DFT results

According to PET-OMat-S (machine-learned potential), Ni₃Au₃Sn₂ in Pm, No. 6 has a volume of 16 Å3/atom.